DFT results

[optB88-vdW//rev-vdW-DF2] CH₃F/MoSi₂(10-11) (hexagonal phase, Si termination) (remark: the same calculation in rev-vdW-DF2 missed its lab check on binding energies): harmonic free energy of adsorption at 10 Pa and 200 °C = 0.69 eV, harmonic free energy of adsorption at 10 Pa and 300 °C = 0.88 eV, harmonic free energy of adsorption at 10 Pa and 400 °C = 1.06 eV
[scalar-relativistic PBE0] an isolated pair of neutral C and Ca atoms, lowest electronic state found, relative to the separate atoms (remark: not checked against measurements): E_int at R = 0.8 Å = 66.30 eV, E_int at R = 0.9 Å = 37.88 eV, E_int at R = 1 Å = 21.94 eV, E_int at R = 1.1 Å = 13.02 eV, E_int at R = 1.2 Å = 7.890 eV, E_int at R = 1.3 Å = 4.772 eV
[ωB97M-V//ωB97X-D3(BJ)] gaseous SiMe3I, name: iodotrimethylsilane (remark: not checked against measurements): IE_v = 9.11 eV, adiabatic ionization energy (AIE) = 8.76 eV
[HISS] S-decorated O vacancy near the interface of amorphous Al₂O₃ on amorphous InGaZnO₄, 0.4 Å into the a-Al₂O₃ from interface 2 (remark: one site in one model; includes a wider rearrangement of the stack; an unsure charge correction; a lower structure may be missing; its depth differs with its charge; not checked against measurements): passivation reaction energy (negative if exothermic) exchanging atoms with orthorhombic S8 (Fermi level at mid-gap of amorphous InGaZnO4) = -0.10 eV, energy of the passivation reaction with H₂S that releases H₂ (negative = exothermic), E_F at midgap of amorphous InGaZnO₄ = 0.39 eV